YGe3 in Cmcm, no. 63, (010) plane strained biaxially by +2.4%
functional: rev-vdW-DF2
DOS within ~0.2 eV of E_F: 0.374 states/eV per atom
total energy per atom referenced to zero strain: 10.61 meV per atom
mean in-plane stress σ_∥ (positive = tensile): 3.127 GPa

Ba2AuSb in P4/mmm, on the lattice of Sr2AuSb
functional: LDA
DOS within ~0.2 eV of E_F: 0.347 states/eV per atom
mean Fermi velocity ⟨v_F⟩: 5.149 10⁵ m/s

ScZrRuCo in P4mm, no. 99, (100) plane strained biaxially by -2.4%
functional: HSE06
DOS within ~0.2 eV of E_F: 0.249 states/eV per atom
mean Fermi velocity ⟨v_F⟩: 5.655 10⁵ m/s
total energy per atom referenced to zero strain: 16.78 meV per atom
mean in-plane stress σ_∥ (positive = tensile): -8.384 GPa

ZrTaSi in P-62m
functional: HSE06
DOS within ~0.2 eV of E_F: 0.786 states/eV per atom

Mn2FeAl3 in P4/mmm, no. 123, under +6.75% shear between [001] and [110]
functional: PBEsol
DOS within ~0.2 eV of E_F: 0.724 states/eV per atom
spin polarization ratio near the Fermi energy: -45.60 %
maximum local spin moment: 2.029 μB
total energy per atom referenced to zero strain: 24.58 meV per atom
shear stress component: 9.594 GPa

Li3Ga in Fm-3m
functional: r2SCAN+rVV10
DOS within ~0.2 eV of E_F: 0.376 states/eV per atom
mean Fermi velocity ⟨v_F⟩: 8.559 10⁵ m/s

SnGe2C in R3m, at 6 GPa
functional: HSE06
DOS within ~0.2 eV of E_F: 0.016 states/eV per atom

Mg2TiGa in P4/mmm
functional: r2SCAN+SOC
DOS within ~0.2 eV of E_F: 0.542 states/eV per atom

LaTi2In3 in P4/mmm, no. 123
functional: HSE06
DOS within ~0.2 eV of E_F: 0.533 states/eV per atom
spin polarization ratio near the Fermi energy: -3.26 %
maximum local spin moment: 1.464 μB

CaPd2PAs in I4mm, no. 107
functional: HISS
DOS within ~0.2 eV of E_F: 0.296 states/eV per atom

Pt8Cu in I4/mmm, no. 139
functional: r2SCAN
DOS within ~0.2 eV of E_F: 1.137 states/eV per atom

Hf4CN3 in Cmmm, no. 65, in the Ti4CN3 lattice
functional: PBEsol
DOS within ~0.2 eV of E_F: 0.206 states/eV per atom

RuPt2 in P-3m1, no. 164
functional: r2SCAN
DOS within ~0.2 eV of E_F: 1.233 states/eV per atom
mean Fermi velocity ⟨v_F⟩: 4.302 10⁵ m/s
direction-averaged Drude plasma frequency: 7.406 eV
unscreened plasma energy in the basal plane: 7.851 eV
c-axis Drude plasma frequency: 6.425 eV
orientation-averaged ρλ product: 5.103 10⁻¹⁶ Ω m²

MgCu2-type BaPd2
functional: OFR2
DOS within ~0.2 eV of E_F: 0.262 states/eV per atom

Zr4NiRu in I422, no. 97
functional: r2SCAN+rVV10
DOS within ~0.2 eV of E_F: 1.204 states/eV per atom

Ir2B in Pnnm, no. 58
functional: HSE06
DOS within ~0.2 eV of E_F: 0.291 states/eV per atom